formula & space group & case & functional & result \\
\hline
Co₃GePtSi₃ & R3 & (0001) in-plane biaxial strain of -1.2% & PBE & strain normal to the (0001) plane 1.117 % \\
Hf3S4Se2 & P-3m1 & - & HSE06 & calculated band gap 0.78 eV \\